Within DFT (r2SCAN), intermetallic SmCoGa4 (Cmcm) is found to have a number of electrons in occupied 5d states per Sm atom of 2.4, an occupied Sm 5d band centre relative to EF of -2.69 eV, a number of electrons in occupied 3d states per Co atom of 8.0, an occupied Co 3d band centre relative to EF of -1.55 eV, a number of electrons in occupied 4s states per Ga atom of 1.1 and an occupied Ga 4s band centre relative to EF of -6.42 eV.
the titanium palladium antimonide TiPd8Sb2 (C2/m) was studied in DFT (r2SCAN), where its average Bader volume per Ti atom equals 9.8 Å³, its average Bader volume per Pd atom equals 16.7 Å³ and its average Bader volume per Sb atom equals 17.9 Å³.
Within r2SCAN+rVV10, Cs4GeTe6 (P21/c) is found to have a normalized first moment of the occupied Te 5s projected density of states about the VBM of -10.30 eV, a number of electrons in occupied 5p states per Te atom of 4.6 and a normalized first moment of the occupied Te 5p projected density of states about the VBM of -1.65 eV.
Sr2CuAgAs2 (P-6m2) was studied in DFT (r2SCAN), where its electron effective mass mn* (density of states) equals 0.073 m0, its effective density of states at the conduction band edge at 300 K equals 4.9e+17 cm^-3, its energy separation between the two lowest conduction bands equals 0.59 eV, its mh equals 0.19 m0, its valence band DOS mass equals 0.39 m0 and its effective density of states for holes at T = 300 K equals 6.1e+18 cm^-3.
Within DFT (r2SCAN), intermetallic TaIr4Al3 (P4/mmm) is found to have an elastic tensor component C11 of 483 GPa, an elastic tensor component C12 of 144 GPa, an elastic tensor component C13 of 178 GPa, an elastic tensor component C33 of 428 GPa, an elastic tensor component C44 of 158 GPa and an elastic tensor component C66 of 132 GPa.
Within r2SCAN+SOC, the calcium indium gallium telluride Ca2InGaTe5 (Cmc21) is found to have a spin splitting of the valence band of 0.00 meV, a spin-splitting coefficient αVB of 0.06 eV Å, a spin-splitting energy ΔE (CB) of 15 meV and a SOC-induced spin-splitting parameter α (conduction band) of 0.18 eV Å.
the potassium magnesium aluminum hydride KMgAlH6 (P312) was studied in DFT (r2SCAN), where its electron effective mass mn* (density of states) equals 0.53 m0, its effective density of states at the conduction band edge at 300 K equals 9.7e+18 cm^-3, its energy separation between the two lowest conduction bands equals 1.15 eV, its mh equals 3.2 m0, its valence band DOS mass equals 5.4 m0 and its effective density of states for holes at T = 300 K equals 3.2e+20 cm^-3.
Within r2SCAN+rVV10, C12H8O2N4 (C2/m) is found to have a shear modulus μ of 6.9 GPa, a tensile modulus of 18.1 GPa, a Poisson coefficient of 0.32, a mass density of 1.65 g/cc, a bulk modulus of elasticity of 14.9 GPa and an A^U of 15.